Computed values

Formula & Space group & Case & Functional & Remark & Result \\
\hline
Ta13Nb2 & P42/mnm & - & DFT-r2SCAN & - & volume 18.5 Å³/atom \\
tetragonal YTlTe$_4$ & P4/nmm & (113) slab & r²SCAN+rVV10 & perhaps lowered by a distortion & surface energy 0.39 J/m2 \\
orthorhombic HfScB$_4$ & Immm & spin-orbit: if heavy & the Boltzmann equation for a metal (on r²SCAN's electron-phonon coupling, with PBEsol's spin-orbit correction) & - & phonon-limited resistivity at 300 K in r2SCAN, with any correction for spin-orbit coupling 6.92 μΩ cm; phonon-limited resistivity at 300 K along the best direction in r2SCAN, with any correction for spin-orbit coupling 6.82 μΩ cm; ratio of the highest to the lowest resistivity by direction in r2SCAN, with any correction for spin-orbit coupling 1.04; mean free path of electrons at 300 K in r2SCAN, with any correction for spin-orbit coupling 20.7 nm; Drude lifetime of the electrons at 300 K in r2SCAN, with any correction for spin-orbit coupling 24.4 fs; resistivity at 300 K of a square wire 8 nm wide in r2SCAN, with any correction for spin-orbit coupling 17.4 μΩ cm \\
BaEuF4 & P21/m & - & r²SCAN, Reuss's bound at 300 K & - & Reuss bulk modulus at 300 K by r2SCAN 55.6 GPa \\
PaBeCSb & P4/nmm & temperature: 300, mass of: Be, mass: 65.4 & Boltzmann equation in r²SCAN, with Be's mass set to 65.4 & - & mean lattice thermal conductivity at 300 K by the Boltzmann equation in r2SCAN, with one element's mass changed 6.36 W/(m K); lattice thermal conductivity in its best direction at 300 K by the Boltzmann equation in r2SCAN, with one element's mass changed 8.92 W/(m K); lattice thermal conductivity in its worst direction at 300 K by the Boltzmann equation in r2SCAN, with one element's mass changed 1.24 W/(m K); ratio of the best direction's lattice thermal conductivity to the worst's at 300 K by the Boltzmann equation in r2SCAN, with one element's mass changed 7.22; mean lattice thermal conductivity with one isotope of each element at 300 K by the Boltzmann equation in r2SCAN, with one element's mass changed 6.42 W/(m K); mean width of the phonons, as a share of their frequency, at 300 K by the Boltzmann equation in r2SCAN, with one element's mass changed 1.19 % \\
triclinic Sn$_4$Si$_2$Se$_3$S$_5$ & P1 & - & r²SCAN+rVV10 & - & volume 25.4 Å³/atom \\
monoclinic Mn$_2$Ca$_3$P$_4$ & C2/m & - & DFT-r2SCAN & - & net magnetic moment 0.00 μB/atom \\
rhombohedral Be$_4$CdTe$_5$ & R3m & temperature: 300 & Boltzmann equation in PET-MAD, on a structure that the potential relaxed and DFT didn't & - & mean lattice thermal conductivity at 300 K by the Boltzmann equation in a learned potential 12.87 W/(m K); lattice thermal conductivity in its best direction at 300 K by the Boltzmann equation in a learned potential 16.42 W/(m K); lattice thermal conductivity in its worst direction at 300 K by the Boltzmann equation in a learned potential 5.78 W/(m K); ratio of the best direction's lattice thermal conductivity to the worst's at 300 K by the Boltzmann equation in a learned potential 2.84; mean lattice thermal conductivity with one isotope of each element at 300 K by the Boltzmann equation in a learned potential 14.34 W/(m K); mean width of the phonons, as a share of their frequency, at 300 K by the Boltzmann equation in a learned potential 0.68 % \\